Simulation summary

According to r²SCAN, Hf3ZrAs4O2 [Amm2] has a density of states within about 0.2 eV of the Fermi level of 0.123 states/eV per atom.

According to GGA-PBEsol, LaPdGa [P-6m2] has a density of states within about 0.2 eV of the Fermi level of 0.801 states/eV per atom and a mean Fermi velocity of 4.334 10⁵ m/s.

According to GGA-PBEsol, NiAg2Sn4 [C2/m] has a density of states within about 0.2 eV of the Fermi level of 0.381 states/eV per atom, a shear modulus (Hill average) of 29.50 GPa, a Young's modulus (Hill average) of 79.08 GPa, a Poisson's ratio (Hill average) of 0.341, a longitudinal speed of sound in a polycrystal of 3.779 km/s and a transverse speed of sound in a polycrystal of 1.858 km/s.

At the GGA-PBEsol level, TaAu5 [Cmmm] shows a density of states within about 0.2 eV of the Fermi level of 0.725 states/eV per atom, a shear modulus (Hill average) of 35.03 GPa, a Young's modulus (Hill average) of 98.85 GPa, a Poisson's ratio (Hill average) of 0.411, a longitudinal speed of sound in a polycrystal of 3.504 km/s and a transverse speed of sound in a polycrystal of 1.363 km/s.